Computed values

At the revPBE level, Cs$_4$Te$_5$Se [Cm] (remark: doubtful: it includes the strain energy of another functional's geometry) shows an energy of mixing ΔE$_{mix}$ (reference states: Cs$_2$Te$_3$ and Cs$_2$Se$_3$, both in space group Cc) of 16.90 meV/atom.